According to DFT-PBEsol, YScFe4 (F-43m) has an electronic density of states near the Fermi level (within about 0.4 eV) of 0.907 states/eV per atom, a DOS spin polarization near EF of -7.53 % and a largest atomic spin magnetic moment of 1.610 μB.
According to PET-MAD-S 1.6 (machine-learned potential), Cs₂PdCl₆ (Fm3̄m, No. 225) has an average volume per atom of 30.5 Å3/atom.
According to DFT (LDA), Al₅PAs₃Sb (R3m, No. 160) has a calculated direct gap Eg,dir of 0.717 eV.
According to DFT-PBE, the neutral nickel self-interstitial in Cs₂Ni₃Se₄ (Fmmm, No. 69) (36 atoms/cell) has a largest displacement magnitude among host-lattice atoms of 1.127 Å.
At the PET-OMAD-S (machine-learned potential) level, the TiBi₂AlO₆ (112̄0) surface (R3̄, No. 148) (film thickness 8.3 Å) shows a γ_surf of 0.64 J/m2.
According to DFT-PBE, the ordered GaP₀.₆As₀.₄ (112̄0) surface (R3m, No. 160) (film thickness 7.9 Å) has a calculated direct gap Eg,dir of 1.574 eV. When GaP0.6As0.4 (alloy, F-43m) is measured, the smallest direct gap is 2.16 eV (polycrystal, 1e+17 carriers per cm³, 300 K, electroreflectance).
According to DFT-PBEsol, ZrInN₂ (P4/mmm, No. 123) has a calculated band-gap energy of 0.00 eV.
According to DFT-PBEsol, a neutral tungsten vacancy (site 3 of 4) in VW₄Ge₃Si₇ (Cm, No. 8) (supercell size: 30 atoms, reference: pure elements) has a ΔEf of 3.20 eV.
At the DFT-r2SCAN level, ordered Zn₀.₇₅Cd₀.₂₅Te (P4̄3m, No. 215) shows an enthalpy of formation of -0.56 eV/atom.
At the DFT-PBEsol level, the (010) surface of Fe3Co2 (Fmmm) (4.0 Å film) shows a work function of 4.96 eV.
According to PET-OMat-S (machine-learned potential), Hf substituting for Y in YAuCu4 (F-43m) (1 in 4) has a substitution energy E_sub of 0.40 eV.
At the DFT (LDA) level, a neutral oxygen vacancy (site 3 of 3) in SiO₂ (C222₁, No. 20) (36 atoms/cell) shows a mean outward relaxation of the nearest neighbours around the defect of -0.305 Å and a largest displacement magnitude among host-lattice atoms of 0.654 Å.